Fe₂Ni₉Sn (P4/mmm) was studied in HISS, where its calculated band gap equals 0.00 eV.